Computed values

At the PBEsol on HSE06 geometries level, interstitial H (charge +1; 6.8 Å into the Si0.75Ge0.25 from the interface; nearest its centre are H at 0.0 Å, Si at 1.6 Å and Ge at 1.7 Å) in a stack of SiO2 on Si0.75Ge0.25(001) strained to Si (remark: atoms' shifts narrowly missed their lab check; one small model of the interface; the alloy is an ordered stand-in) shows a defect-induced initial-state Si 2p binding-energy shift for one atom 3.2 Å from the defect center (higher-valued of 2 site types at that distance) of 0.41 eV, a defect-induced Si 2p BE shift without final-state effects (mean of 4 atoms 3.9 Å from the defect center) of 0.31 eV, an initial-state Si 2p BE with the defect minus that without it, for one atom 4.0 Å from the defect center of 0.29 eV, a defect-induced Ge 2p BE shift without final-state effects (mean of 2 atoms 4.1 Å from the defect center) of 0.28 eV and an initial-state Si 2p BE with the defect minus that without it, for one atom 4.1 Å from the defect center of 0.30 eV.

At the PBEsol on HSE06 geometries level, B on Si's site with added H (charge 0; 3.5 Å into the Si from the interface; nearest its centre are B at 0.7 Å, H at 0.7 Å and Si at 2.3 Å) in a stack of SiO2-covered Si(001) (remark: atoms' shifts narrowly missed their lab check; one small model of the interface) shows a mean defect-induced chemical shift of the silicon 2p binding energy (initial state, 4 atoms, lower-valued of 2 environments at 3.8 Å from the defect centre) of -0.03 eV, a defect-induced initial-state Si 2p binding-energy shift for one atom 3.8 Å from the defect center (higher-valued of 2 site types at that distance) of 0.14 eV, a defect-induced Si 2p BE shift without final-state effects (mean of 2 atoms 4.1 Å from the defect center) of -0.06 eV and a defect-induced Si 2p BE shift without final-state effects (mean of 2 atoms 4.2 Å from the defect center) of -0.06 eV.

According to PBEsol on HSE06 geometries, interstitial H (charge -1; 2.1 Å into the amorphous SiO2 from the interface at the Si face (0001) of 4H-SiC; nearest its centre are H at 0.0 Å, Si at 1.5 Å and H at 1.9 Å) in a stack of nitrided SiO2 layer on the basal faces of 4H-SiC (remark: atoms' shifts narrowly missed their lab check; one small model of the interface) has an initial-state Si 2p BE with the defect minus that without it, for one atom 1.5 Å from the defect center of -1.73 eV, an initial-state O 1s BE with the defect minus that without it, for one atom 2.2 Å from the defect center of -1.80 eV, an initial-state C 1s BE with the defect minus that without it, for one atom 2.4 Å from the defect center of -0.66 eV, an initial-state N 1s BE with the defect minus that without it, for one atom 2.4 Å from the defect center of -1.64 eV, an initial-state O 1s BE with the defect minus that without it, for one atom 2.4 Å from the defect center of -1.31 eV and an initial-state O 1s BE with the defect minus that without it, for one atom 2.7 Å from the defect center of -0.50 eV.

According to PBEsol on HSE06 geometries, an O vacancy (charge +2; 2.8 Å into the amorphous Si2N2O from the interface; nearest its centre are O at 2.1 Å, O at 2.2 Å and Si at 2.6 Å) in a stack of Si2N2O-covered Si(001) (remark: atoms' shifts narrowly missed their lab check; one small model of the interface) has a defect-induced initial-state Si 2p binding-energy shift for one atom 3.4 Å from the defect center (higher-valued of 2 site types at that distance) of 0.73 eV and an initial-state N 1s BE with the defect minus that without it, for one atom 3.4 Å from the defect center of 0.59 eV.